Simulation summary

Ir on amorphous ZrO2
functional: DFT (r2SCAN)
remark: a learned potential made the glass
work function of the separated electrode: 5.22 eV
ideal work of separation with unrelaxed surfaces: 1.94 J m-2

Re3Hf on amorphous ZrO2
functional: DFT (r2SCAN)
remark: a learned potential made the glass
work function of the separated electrode: 3.81 eV
ideal work of separation with unrelaxed surfaces: 3.51 J m-2

Ba on amorphous Al2O3
functional: DFT (r2SCAN)
remark: a learned potential made the glass
work function of the separated electrode: 2.33 eV

BaTl on top of amorphous HfO2
functional: DFT (r2SCAN)
remark: a learned potential made the glass
work function of the separated electrode: 2.36 eV
ideal work of separation with unrelaxed surfaces: 2.19 J m-2

SrTi on amorphous HfSiO4
functional: DFT (r2SCAN)
remark: a learned potential made the glass
work function of the separated electrode: 2.53 eV
ideal work of separation with unrelaxed surfaces: 2.54 J m-2

Pt3Be on top of amorphous HfSiO4
functional: DFT (r2SCAN)
remark: a learned potential made the glass
work function of the separated electrode: 5.01 eV
ideal work of separation with unrelaxed surfaces: 1.25 J m-2

BiPt on top of amorphous HfSiO4
functional: DFT (r2SCAN)
remark: a learned potential made the glass
work function of the separated electrode: 3.90 eV
ideal work of separation with unrelaxed surfaces: 0.145 J m-2

Be on top of amorphous HfO2
functional: DFT (r2SCAN)
remark: a learned potential made the glass
work function of the separated electrode: 4.13 eV
ideal work of separation with unrelaxed surfaces: 3.29 J m-2